| Compound | Symmetry | Functional | Remark | Result |
|---|---|---|---|---|
| RuWV₄ | No. 123 | r²SCAN | - | stiffness coefficient c11 412 GPa; stiffness coefficient c12 166 GPa; stiffness coefficient c13 156 GPa; stiffness coefficient c33 413 GPa; stiffness coefficient c44 68.1 GPa; stiffness coefficient c66 66.1 GPa |
| Ba2PdS3 | Immm | r²SCAN+rVV10 | - | stiffness coefficient c11 77.9 GPa; stiffness coefficient c12 35.7 GPa; stiffness coefficient c13 27.7 GPa; stiffness coefficient c22 135 GPa; stiffness coefficient c23 22.8 GPa; stiffness coefficient c33 125 GPa |
| HfTiCoIr | F-43m | r²SCAN | - | stiffness coefficient c11 284 GPa; stiffness coefficient c12 144 GPa; stiffness coefficient c44 82.8 GPa |
| NbNiLaBaO₆ | No. 1 | r²SCAN+U | - | stiffness coefficient c24 -5.5 GPa; stiffness coefficient c25 1.6 GPa; stiffness coefficient c26 5.1 GPa; stiffness coefficient c34 -9.1 GPa; stiffness coefficient c35 1.5 GPa; stiffness coefficient c36 -4.0 GPa |
| In₄Mg₄Ba₅ | No. 87 | r²SCAN | elastically unstable | stiffness coefficient c11 26.2 GPa; stiffness coefficient c12 25.7 GPa; stiffness coefficient c13 18.8 GPa; stiffness coefficient c33 45.4 GPa; stiffness coefficient c44 17.4 GPa; stiffness coefficient c66 18.2 GPa |
| La3Ni2O7 | Cmcm | r²SCAN+U | - | stiffness coefficient c11 233 GPa; stiffness coefficient c12 119 GPa; stiffness coefficient c13 125 GPa; stiffness coefficient c22 222 GPa; stiffness coefficient c23 105 GPa; stiffness coefficient c33 250 GPa |
| FeSi-type GaPd | - | r²SCAN | - | stiffness coefficient c11 228 GPa; stiffness coefficient c12 108 GPa; stiffness coefficient c44 54.4 GPa |
| Cs3Rb2InBr6 | C2/m | r²SCAN+rVV10 | - | stiffness coefficient c11 36.0 GPa; stiffness coefficient c12 4.9 GPa; stiffness coefficient c13 6.2 GPa; stiffness coefficient c22 23.6 GPa; stiffness coefficient c23 18.1 GPa; stiffness coefficient c33 22.5 GPa |
| Ga₃Cu₃Te₄Se₂ | No. 5 | r²SCAN+rVV10 | - | stiffness coefficient c11 88.2 GPa; stiffness coefficient c12 49.7 GPa; stiffness coefficient c13 47.4 GPa; stiffness coefficient c22 86.2 GPa; stiffness coefficient c23 49.6 GPa; stiffness coefficient c33 88.8 GPa |
| V₃NiO₈ | No. 1 | r²SCAN+U | - | stiffness coefficient c44 58.4 GPa; stiffness coefficient c55 52.8 GPa; stiffness coefficient c66 57.5 GPa; stiffness coefficient c14 -0.8 GPa; stiffness coefficient c15 1.8 GPa; stiffness coefficient c16 3.2 GPa |
| Ag₂RuY₃ | No. 123 | r²SCAN | - | stiffness coefficient c11 141 GPa; stiffness coefficient c12 54.1 GPa; stiffness coefficient c13 61.7 GPa; stiffness coefficient c33 117 GPa; stiffness coefficient c44 36.0 GPa; stiffness coefficient c66 31.6 GPa |
| TiSe₂O₆ | No. 14 | r²SCAN | - | stiffness coefficient c44 52.1 GPa; stiffness coefficient c55 30.5 GPa; stiffness coefficient c66 30.9 GPa; stiffness coefficient c15 27.1 GPa; stiffness coefficient c25 32.1 GPa; stiffness coefficient c35 12.6 GPa |
| Sn₂PtNi | No. 164 | r²SCAN | - | stiffness coefficient c11 180 GPa; stiffness coefficient c12 115 GPa; stiffness coefficient c13 91.2 GPa; stiffness coefficient c33 254 GPa; stiffness coefficient c44 76.4 GPa; stiffness coefficient c14 8.1 GPa |
| UBN | No. 63 | r²SCAN | - | stiffness coefficient c44 139 GPa; stiffness coefficient c55 171 GPa; stiffness coefficient c66 138 GPa |
| Ni(C₂H₈N₂)(C₂O₄) | No. 12 | r²SCAN+rVV10 | - | stiffness coefficient c44 -1.8 GPa; stiffness coefficient c55 26.1 GPa; stiffness coefficient c66 -1.1 GPa; stiffness coefficient c15 -9.2 GPa; stiffness coefficient c25 -7.9 GPa; stiffness coefficient c35 -34.6 GPa |
| BiBaSe₃ | No. 12 | r²SCAN+rVV10 | elastically unstable | stiffness coefficient c11 43.8 GPa; stiffness coefficient c12 19.3 GPa; stiffness coefficient c13 16.0 GPa; stiffness coefficient c22 94.9 GPa; stiffness coefficient c23 24.5 GPa; stiffness coefficient c33 36.2 GPa |
| LaLi₃Se₃ | No. 148 | r²SCAN | - | stiffness coefficient c11 61.7 GPa; stiffness coefficient c12 20.9 GPa; stiffness coefficient c13 24.1 GPa; stiffness coefficient c33 72.6 GPa; stiffness coefficient c44 27.1 GPa; stiffness coefficient c14 0.8 GPa |
| Fe₂SnP₃O₁₂ | No. 167 | r²SCAN+U | - | stiffness coefficient c11 221 GPa; stiffness coefficient c12 101 GPa; stiffness coefficient c13 88.3 GPa; stiffness coefficient c33 213 GPa; stiffness coefficient c44 46.8 GPa; stiffness coefficient c14 1.8 GPa |
| YbRhIn4 | Pmma | r²SCAN | - | stiffness coefficient c44 46.3 GPa; stiffness coefficient c55 40.5 GPa; stiffness coefficient c66 47.9 GPa |
| Al₅Co₆Fe | No. 65 | r²SCAN | - | stiffness coefficient c11 369 GPa; stiffness coefficient c12 41.5 GPa; stiffness coefficient c13 118 GPa; stiffness coefficient c22 367 GPa; stiffness coefficient c23 117 GPa; stiffness coefficient c33 336 GPa |
| Fe₂DySiC | No. 63 | r²SCAN | - | stiffness coefficient c44 64.4 GPa; stiffness coefficient c55 126 GPa; stiffness coefficient c66 84.8 GPa |
| Ru₄O₃F₉ | No. 1 | r²SCAN | - | stiffness coefficient c11 103 GPa; stiffness coefficient c12 28.1 GPa; stiffness coefficient c13 29.3 GPa; stiffness coefficient c22 140 GPa; stiffness coefficient c23 56.6 GPa; stiffness coefficient c33 80.3 GPa |
| ReTaSi | No. 46 | r²SCAN | - | stiffness coefficient c44 117 GPa; stiffness coefficient c55 164 GPa; stiffness coefficient c66 171 GPa |
| CrZn₂F₆ | No. 14 | r²SCAN+U | - | stiffness coefficient c46 2.1 GPa |